First-principles data

According to rev-vdW-DF2, outward diffusion of H at the Ru(0001) surface (the most weakly bound atom of an adsorbed layer of 10.5 H atoms/nm² (6 per cell), with the others left on the surface, from its most stable site up to 2.15 Å deep to that on the surface) (remark: not checked against measurements; rough, as the saddle is mainly a motion of other atoms; the saddle leads to a state with another adatom moved) has a zero-point energy correction to the barrier of -0.04 eV and a frequency factor at 300 °C of 9.9e+12 s⁻¹.
According to rev-vdW-DF2, inward diffusion of O at the stepped Ir(211) surface (the most weakly bound atom of an adsorbed layer of 9.6 O atoms/nm² (7 per cell), with the others left on the surface, from its most stable site on the surface to that up to 2.15 Å deep) (remark: not checked against measurements; rough, as the saddle is mainly a motion of other atoms; the saddle leads to a state with another adatom moved) has a zero-point energy correction to the barrier of 0 eV and a frequency factor at 300 °C of 4.1e+12 s⁻¹.
At the rev-vdW-DF2 level, outward diffusion of O at the Ni/Si-terminated NiSi(111) surface (axes b < a < c, 1.3 O atoms/nm², from its most stable site 2.15 to 4.3 Å deep to that up to 2.15 Å deep) (remark: not checked against measurements; a lower minimum on the inner side makes the barrier from there higher; rough, as the saddle is mainly a motion of other atoms; the saddle leads to a state with a displaced host atom) shows a zero-point energy correction to the barrier of -0.02 eV and a frequency factor at 300 °C of 6.3e+12 s⁻¹.
At the rev-vdW-DF2 level, outward H diffusion at CoSi$_2$(111) (Si-terminated) (5 H adatoms per cell (10.1 nm⁻²), the most weakly bound one resurfacing from its preferred site at most 2.58 Å deep to its preferred surface site while the rest remain adsorbed) (remark: not checked against measurements; the thin clean slab is slightly more stable with its upper planes slid; rough, as the saddle is mainly a motion of other atoms; the saddle leads to a state with another adatom moved) shows a zero-point energy correction to the barrier of -0.04 eV and a frequency factor at 300 °C of 8.9e+12 s⁻¹.
According to rev-vdW-DF2, outward migration of O at the Si-terminated (111) face of C54-phase TiSi$_2$ (axes a < b < c, the most weakly bound atom of an adsorbed layer of 10.3 O atoms/nm² (7 per cell), with the others left on the surface, from its most stable site 2.15 to 4.3 Å deep to that up to 2.15 Å deep) (remark: not checked against measurements; the clean surface is partly reconstructed; rough, as the saddle is mainly a motion of other atoms) has a zero-point energy correction to the barrier of -0.02 eV and a frequency factor at 300 °C of 5.8e+12 s⁻¹.